DFT results

We ran r²SCAN on Tl2CO3 in C2/m (+1.5% biaxial strain in the (010) plane) and found that its hole effective mass (harmonic mean over directions) is 2.381 m0, its E_strain is 0.717 meV/atom and its mean in-plane stress σ∥ (positive = tensile) is 0.647 GPa.
When NaLiS2 in P63/mmc is calculated with SCAN, the hole effective mass (harmonic mean over directions) is 0.822 m0.
We ran GGA-PBEsol on an ultrathin sheet of WSe2 (+0.5% biaxial strain in its plane) and found that its hole effective mass (harmonic mean over directions) is 0.431 m0, its E_strain is 0.693 meV/atom and its mean normal membrane stress (tension positive) is 0.752 N/m.
When an ultrathin sheet of ordered W0.5Mo0.5Te2 is calculated with PBE+rVV10L, the hole effective mass (harmonic mean over directions) is 0.536 m0.
We ran DFT-LDA on cubic ScPb2TaO6 in Fm-3m and found that its hole effective mass (harmonic mean over directions) is 0.436 m0.
We ran PBEsol+D3 on K4AgAuSbAs in Cm (-0.75% biaxial strain in the (001) plane) and found that its hole effective mass (harmonic mean over directions) is 1.340 m0.
When alpha-TeO2 in P4_12_12 (+3% biaxial strain in the (100) plane, other dimensions held) is calculated with GGA-PBEsol (remark: doubtful), the hole effective mass (harmonic mean over directions) is 3.836 m0.
When Li2CaSiO4 in I-42m (at 10 GPa) is calculated with GGA-PBEsol, the hole effective mass (harmonic mean over directions) is 1.723 m0.
When SrAl2ZrO6 in R32 is calculated with vdW-DF-C09 (remark: doubtful), the hole effective mass (harmonic mean over directions) is 1.944 m0.
When CdZn2S3 in P3m1 (+0.8% biaxial strain in the (0001) plane) is calculated with GGA-PBEsol, the hole effective mass (harmonic mean over directions) is 0.449 m0, the E_strain is 0.873 meV/atom and the mean in-plane stress σ∥ (positive = tensile) is 1.006 GPa.
When Zn2SeTe in P3m1 is calculated with DFT-LDA, the hole effective mass (harmonic mean over directions) is 0.207 m0.
When α-Ga2O3 in R-3c (+1.6% biaxial strain in the (0001) plane, other dimensions held) is calculated with GGA-PBEsol, the hole effective mass (harmonic mean over directions) is 1.469 m0, the E_strain is 7.964 meV/atom and the mean in-plane stress σ∥ (positive = tensile) is 8.340 GPa.
When HfZr2TiO8 in Pm is calculated with GGA-PBEsol (remark: doubtful), the hole effective mass (harmonic mean over directions) is 1.579 m0.
We ran GGA-PBEsol on Sr2ZrTiO6 in Pmm2 (at 6 GPa) (remark: doubtful) and found that its hole effective mass (harmonic mean over directions) is 1.351 m0.
We ran GFN1-xTB (tight binding) on ordered W0.5Mo0.5Se2 in Pmmn (+1% biaxial strain in the (010) plane) and found that its hole effective mass (harmonic mean over directions) is 1.038 m0, its E_strain is 2.134 meV/atom and its mean in-plane stress σ∥ (positive = tensile) is 1.737 GPa.
We ran r²SCAN+D3(BJ) on trigonal Se in P3121 and found that its hole effective mass (harmonic mean over directions) is 0.396 m0. When Se (P3121) is measured, the hole mass is 1.4 m_e (trigonal, density-of-states).
We ran r²SCAN+SOC on wurtzite MgTe (+1.5% biaxial strain in the (10-10) plane) and found that its hole effective mass (harmonic mean over directions) is 0.486 m0.
When GeSi6 in R3m is calculated with GFN1-xTB (tight binding), the hole effective mass (harmonic mean over directions) is 0.289 m0.
When a sheet of GeSSe (on the lattice of SnSSe) is calculated with GGA-PBE (remark: doubtful), the hole effective mass (harmonic mean over directions) is 0.459 m0.
We ran SCAN on YScBN3 in Imm2 (remark: doubtful) and found that its hole effective mass (harmonic mean over directions) is 1.211 m0.
When ordered GeS0.25Se0.75 in Pm is calculated with DFT-LDA, the hole effective mass (harmonic mean over directions) is 0.330 m0.
We ran r²SCAN+rVV10 on GaBNP in P-6m2 (+1% biaxial strain in the (0001) plane) and found that its hole effective mass (harmonic mean over directions) is 0.278 m0.
When ordered GaSe0.5S0.5 in P6_3mc (-1% biaxial strain in the (0001) plane) is calculated with r²SCAN+D4, the hole effective mass (harmonic mean over directions) is 0.427 m0, the E_strain is 2.092 meV/atom and the mean in-plane stress σ∥ (positive = tensile) is -1.494 GPa.
When AgZn2GaO4 in P2/m (+2.4% uniaxial strain along [001], other dimensions held) is calculated with GGA-PBEsol, the hole effective mass (harmonic mean over directions) is 0.621 m0, the E_strain is 6.035 meV/atom and the axial stress under uniaxial loading (tensile positive) is 7.422 GPa.